{"compound": "Li₄AuCuSb₂", "space_group": "R3m, No. 160", "system": "(0001)-plane biaxial strain: +2%", "method": "PBEsol", "remark": "without LO-TO splitting", "top zone-centre optical mode [1/cm]": 387}
{"compound": "sulphur", "space_group": "P3₁21, No. 152", "system": "under an applied pressure of 1.5 GPa", "lab value": "S (orthorhombic (rhombic), Fddd) at ambient pressure: highest zone-centre phonon 473 cm⁻¹ (polycrystal, 300 K, Raman-active Ag internal mode, Raman scattering)", "method": "SevenNet-l3i5+D3(BJ) (machine-learned potential)", "remark": "without LO-TO splitting", "top zone-centre optical mode [1/cm]": 483}
{"compound": "elemental selenium", "space_group": "P3₁21, No. 152", "system": "uniaxially strained by -1% along [0001]", "lab value": "unstrained Se (trigonal, P3121): highest zone-centre phonon 237 cm⁻¹ (A1 mode, Raman scattering)", "method": "PBE+D3(BJ)", "remark": "without LO-TO splitting", "top zone-centre optical mode [1/cm]": 205}
{"compound": "In4AlP5", "space_group": "R3m", "method": "GFN1-xTB (tight binding)", "remark": "without LO-TO splitting", "top zone-centre optical mode [1/cm]": 373}
{"compound": "ordered Hf₀.₂₅Zr₀.₇₅S₂", "space_group": "P4̄m2, No. 115", "method": "SevenNet-0 (machine-learned potential)", "remark": "without LO-TO splitting", "top zone-centre optical mode [1/cm]": 317}
{"compound": "Sb2Te3", "system": "sheet, -3% biaxial strain in its plane", "method": "CHGNet 0.3.0 (machine-learned potential)", "remark": "without LO-TO splitting", "top zone-centre optical mode [1/cm]": 122}
{"compound": "LaMnCu₂", "space_group": "P4/mmm, No. 123", "method": "PET-OMat-S (machine-learned potential)", "remark": "not the ground state; without LO-TO splitting", "top zone-centre optical mode [1/cm]": 190}
{"compound": "barium copper sulfide fluoride", "space_group": "P4/nmm, No. 129", "system": "in the unit cell of BaCuSeF", "method": "PBEsol", "remark": "without LO-TO splitting", "top zone-centre optical mode [1/cm]": 268}
{"compound": "tantalum(IV) selenide", "system": "two-dimensional (2D) nanosheet, in-plane uniaxial ε = -1%, ⊥ shortest lattice translation", "method": "PBEsol", "remark": "without LO-TO splitting", "top zone-centre optical mode [1/cm]": 261}
{"compound": "InNiAu2Sn2", "space_group": "Immm", "method": "PBEsol", "remark": "without LO-TO splitting", "top zone-centre optical mode [1/cm]": 184}
{"compound": "PdPtAsI", "space_group": "P3m1, No. 156", "method": "SevenNet-0 (machine-learned potential)", "remark": "without LO-TO splitting", "top zone-centre optical mode [1/cm]": 170}
{"compound": "CrPt3Si4", "space_group": "R3", "method": "PET-OMat-S (machine-learned potential)", "remark": "without LO-TO splitting", "top zone-centre optical mode [1/cm]": 354}